{"compound": "HfSnPt2S8", "space_group": "P2/m", "system": "+2% biaxial strain in the (001) plane", "method": "r²SCAN+rVV10", "volume [Å³/atom]": 21.2}
{"compound": "ScGaCl6", "space_group": "C2", "method": "PET-MAD-S 1.6+D3(BJ) (machine-learned potential)", "volume [Å³/atom]": 24.3}
{"compound": "Ca2MgPd4Ga3", "space_group": "P-4m2", "method": "r²SCAN", "volume [Å³/atom]": 19.0}
{"compound": "SrMg5", "space_group": "P6/mmm", "method": "LDA+U", "volume [Å³/atom]": 26.3}
{"compound": "La3Rh4Ge4", "space_group": "Immm", "system": "-3% biaxial strain in the (001) plane", "method": "GGA-PBEsol", "volume [Å³/atom]": 19.4}
{"compound": "Co2Zn2AlSn", "space_group": "Amm2", "method": "MACE-MPA-0 (machine-learned potential)", "volume [Å³/atom]": 16.1}
{"compound": "Cu3P2", "space_group": "P42/nmc", "method": "MACE-MPA-0 (machine-learned potential)", "volume [Å³/atom]": 15.9}
{"compound": "CsNa2VSe4", "space_group": "I-42m", "method": "PET-OMat-S+D3(BJ) (machine-learned potential)", "volume [Å³/atom]": 30.7}
{"compound": "Pd2Zn3", "space_group": "P-3m1", "system": "biaxial ε∥ = +2%, (0001) plane", "method": "r²SCAN", "volume [Å³/atom]": 16.3}
{"compound": "Fe2Pd3Ni3", "space_group": "Pm", "system": "biaxial ε∥ = +1.5%, (001) plane", "method": "GGA-PBEsol", "volume [Å³/atom]": 12.6}
{"compound": "La4IrSeS2", "space_group": "P2/m", "method": "PET-OMAD-S (machine-learned potential)", "volume [Å³/atom]": 25.8}
{"compound": "Sn5Cd2Se3Te4", "space_group": "Imm2", "method": "PET-OMAD-S (machine-learned potential)", "volume [Å³/atom]": 27.8}